Simulation summary

Fe6Co (No. 166), (01-15) surface plane | DFT-r2SCAN | surface energy 2.63 J/m²
MnFeAl (No. 194), double counting: fixed, bands: r2scan, kelvin: 600 | r2SCAN+DMFT at 600 K with a fixed double counting, paramagnetic | paramagnet's gap by DMFT 0.0 eV | lasting local moment by DMFT 2.97 μB | largest instantaneous local moment along one axis by DMFT 3.26 μB